First-principles data

formula	symmetry	system	functional	remark	interaction energy of the pair (negative for attraction) [eV]
VTa8N9	Cc	middle pair	SG4	doubtful: it includes the strain energy of another functional's geometry	-0.061
ZnNb6BaO9	Cm	close pair	PBEsol	doubtful: the reference from which the result counts may be unsound	-0.337
In7PbO12	P1	close pair	vdW-DF2	doubtful: it includes the strain energy of another functional's geometry	-0.076
GaAl11Cu6Ir6	Cm	far pair	r2SCAN+D3(BJ)-ATM	doubtful: the cells may differ in a second way, such as a distortion that only some of them made, so their differences needn't come from the stated change	0.008
Sc16Zr2As6P9S3	P-1	middle pair	vdW-DF-cx	doubtful: it includes the strain energy of another functional's geometry	-0.003
W5MoS3Te9	P3	close pair	rVV10	-	0.008
Al5In2GeSb6	P1	middle pair	r2SCAN	doubtful: the reference from which the result counts may be unsound	0.145
Au4PbTi11	I41/amd	far pair	EAM (force field)	-	0.099
CoZn5Hf6N2	Cm	close pair	LDA	doubtful: it includes the strain energy of another functional's geometry	0.014
Au6Ag15Zn10Ni2	Cm	close pair	PET-OMAD-S (machine-learned potential)	-	0.111
FeIn7P8	P-4m2	far pair	r2SCAN+rVV10	doubtful: the cells may be in different spin or electronic states, so their differences needn't come from the stated change	0.052
Ga4B4P5TeSb2	P1	close pair	r2SCAN	doubtful: the reference from which the result counts may be unsound	0.185
W15Li	Cmmm	middle pair	HSE06	doubtful: it includes the strain energy of another functional's geometry	0.315
Y7ScSi8	Pmm2	middle pair	HSE12s	doubtful: it includes the strain energy of another functional's geometry	-0.044
Al4PbV7C4	Cm	close pair	HSE06	doubtful: it includes the strain energy of another functional's geometry	-3.133
Mg7PTe8	Fmm2	close pair	PBEsol+SOC	doubtful: it includes the strain energy of another functional's geometry	-1.159